formula & space group & system & functional & result \\
\hline
Ca$_2$O$_6$SnTi & P4/mmm & - & PBE & V/N 12.6 Å3/atom \\
diarsenic trisulfide (As$_2$S$_3$) & - & 2D sheet, on the lattice of As2Se3 & LDA & conduction band minimum below the vacuum level 5.13 eV \\